Computed values

| crystal | space group | system | theory | remark | result |
|---|---|---|---|---|---|
| GaInNAs | R3m, #160 | neutral In-on-Ga antisite (In(Ga)), supercell size: 28 atoms, reference: pure elements | GGA-PBEsol | doubtful | defect formation enthalpy ΔH_f -0.23 eV |
| Ni3Co (100) | I4/mmm, #139 | slab thickness = 5.2 Å | GGA-PBEsol | - | WF 4.98 eV |
| GeBi2Te4 | R3m | sheet, 1 layer | PET-OMat-S (machine-learned potential) | doubtful: it includes the strain energy of another functional's geometry | heat of formation -0.15 eV/atom |
| Pt3Pd2Ni3Si4 | Pm | neutral Pt-on-Ni antisite (4-fold site), 24-atom cell, from the pure elements | MACE-MPA-0 (machine-learned potential) | - | defect formation enthalpy ΔH_f -0.06 eV |
| SiGeN2O | P2_1, #4 | - | r²SCAN | - | heat of formation -1.24 eV/atom |
| Heusler LuCu2In | Fm-3m | (110) surface, 4.6 Å film | GGA-PBE | - | average nearest-neighbor distance 2.765 Å; film thickness (nucleus to nucleus) 2.614 Å; shortest interatomic contact 2.753 Å |
| ZnPd3 (0001) | P6_3/mmc, #194 | slab thickness = 4.5 Å | DFT-LDA | - | density of states N(E) averaged over approximately E_F ± 0.2 eV 1.056 states/eV per atom |
| Zn8Cd8SbSe11Te4 | Fmm2, #42 | - | GGA-PBE | - | cell parameter a 17.05 Å; b 17.16 Å; lattice constant c 12.39 Å |
| IrCuAl2 | P4/mmm | (110) surface, 8.4 Å film | GGA-PBEsol | - | surface energy σ 1.61 J/m² |
| Al6MoTi | C2/m, #12 | Sn dopant on an Al site (Sn(Al)) (next to 8 Al, 3 Mo and 1 Ti), 1 out of 18 | r²SCAN | - | energy of substitution 1.35 eV |
| Sc2Ge2Se3S2 | P-3m1, #164 | - | DFT-LDA | - | computed band-gap energy 0.64 eV |
| Ga4In2PSb5 | Pm, #6 | Ge dopant on a Sb site (Ge(Sb)) (site 2 of 5), 1 out of 10 | GGA-PBEsol | - | density of states N(E) averaged over approximately E_F ± 0.4 eV 0.152 states/eV per atom |